Crystal; System; Theory; Remark; Energy difference from the wurtzite film, E − E_film(wurtzite) [meV per formula unit]
Y-substituted AlN in the layered hexagonal phase, kept flat, with Y at 8.33% cation-site occupancy; clamped to the wurtzite phase's (0001) plane at +3% biaxial strain, one quasi-random Al44Y4N48 cell; LDA; not checked against measurements; 172.4
AlN in the flat-layer P6_3/mmc-type hexagonal structure (planarity imposed), with Mg on 16.7% and Hf on 16.7% of cation sites; clamped to the wurtzite phase's (0001) plane at +2% biaxial strain, one quasi-random Al32Mg8Hf8N48 cell; HSE06 on r²SCAN+rVV10 geometries; not checked against measurements; 139.1
AlN in the flat-layer P6_3/mmc-type hexagonal structure (planarity imposed), with Ca on 16.7% and Ti on 16.7% of cation sites; clamped to the wurtzite phase's (0001) plane at +3% biaxial strain, one quasi-random Al32Ca8Ti8N48 cell; r²SCAN+rVV10; not checked against measurements; 160.1
Be-substituted ZnO in the layered hexagonal phase, kept flat, with Be at 8.33% cation-site occupancy; clamped to the wurtzite phase's (0001) plane at +3% biaxial strain, one quasi-random Zn44Be4O48 cell; r²SCAN+rVV10; not checked against measurements; 127.0
Y-substituted Al0.67Sc0.33N in the layered hexagonal phase, kept flat, with Y at 16.7% cation-site occupancy; clamped to the wurtzite phase's (0001) plane at -1% biaxial strain, one quasi-random Al24Sc16Y8N48 cell; HSE06 on r²SCAN+rVV10 geometries; not checked against measurements; 224.3
AlN in the flat-layer P6_3/mmc-type hexagonal structure (planarity imposed), with Zn on 8.33% and Ti on 8.33% of cation sites; clamped to the wurtzite phase's (0001) plane at +1% biaxial strain, one quasi-random Al40Zn4Ti4N48 cell; r²SCAN; not checked against measurements; 293.2